First-principles data

a Ga dangling bond (back-bonds to two As and one O) near Al2O3 on In0.5Ga0.5As(001) with a cation-terminated surface (0.5 Å into the In0.5Ga0.5As from interface 1, the upper cation-terminated (001) face of In0.5Ga0.5As against Al2O3, total charge +1, reaction: Ga-H + H in a bond of the channel → bare Ga + H2) was studied in r2SCAN (remark: one path at one site in one model; the bonds that change differ from those named; the products have a lower arrangement; not checked against measurements), where its final-state energy relative to the isolated neutral dangling bond, gas-phase H2 and a hole at the In0.5Ga0.5As VBM equals -0.56 eV.